## zinc-blende InAs [F-43m], Cu on In's site
r2SCAN+rVV10 results
remark: the spin is unsure
number of unpaired electrons in the -1 charge state: 1

## pair of neutral Ti and La atoms in vacuum, energy: CM frame, scattering: classical, potential: repulsive part, state: lowest found
scalar-relativistic LDA results
remark: not checked against measurements
momentum-transport cross section for collisions at 100 eV: 4.38 Å²
momentum-transport cross section for collisions at 300 eV: 2.75 Å²
momentum-transport cross section for collisions at 1000 eV: 1.45 Å²
momentum-transport cross section for collisions at 3000 eV: 0.760 Å²

## the gas-phase abstraction NbCl5 + SiCl3 → NbCl4 + SiCl4
ωB97X-D3(BJ) results
Hirshfeld charge of Nb in the first product: 0.67 e
new Si–Cl bond length in the second product: 2.02 Å
second-product Mayer bond order for the newly created Si–Cl bond: 1.25
Hirshfeld (stockholder) charge on the second product's Si atom: 0.34 e

## the gas-phase dissociative ionization e⁻ + nBu → CH3CH2CH2CH⁺ (rearranged) + H + 2 e⁻, parent molecule: butyl radical
B2GP-PLYP-D3(BJ)//ωB97X-D3(BJ) results
remark: not checked against measurements
thermochemical onset at 0 K: 10.73 eV

## adsorbed CHF₃ on a bare β-Si₃N₄ (0001) surface, undissociated, 0.67 molecules/nm²
RPBE-D3//r2SCAN+rVV10 results
remark: not checked against measurements; the surface is metastable, as it has a lower form; at best metastable, as a reacted form is lower in r2SCAN+rVV10
ΔE_ads (negative means binding): -0.56 eV

## bare TiN(100), Mo atom (in ClMoO2; bonded to 2 O and Cl, and to N and Ti of the surface) of the adsorbed product of the step MoO2Cl2 → MoO2Cl* + Cl*, coverage 0.86 per nm²
r2SCAN ΔSCF on r2SCAN+rVV10 geometries results
remark: its lab check passed, but had no case like this; its calibration, in a metal, may not carry over; the product may have lower forms; less sure for a transition metal in a compound
molybdenum 3d5/2 electron binding energy below the Fermi level after calibration against a single experimental peak: 229.02 eV

## CsCl-type RuSi [#221]
r²SCAN results
remark: not checked against measurements
A_FS (sum of spin-up and spin-down): 17.4 Å⁻²
Fermi velocity averaged over the Fermi surface: 12.0 ×10⁵ m/s
DOS at E_F: 0.115 states/(eV atom)

## a free-standing (100) film of 6 cation layers cut from antipolar orthorhombic (Pbca) ZrO2, indexed on a 10.1 × 5.3 × 5.1 Å cell, with 2 NH3 taken up on each face per 27 Å² cell
LDA on r2SCAN+rVV10 geometries results
remark: not checked against measurements
surface energy σ (mean of both faces, relative to the crystal and free NH3 at 0 K): 0.05 J/m2
ΔE vs. bulk m-phase (P21/c) and free NH₃ at 0 K: 39.5 meV per cation
bulk energy difference ΔE, parent phase minus monoclinic (P21/c) phase: 26.4 meV per cation
adsorption energy per NH₃ relative to the bare film (negative if favorable): -1.589 eV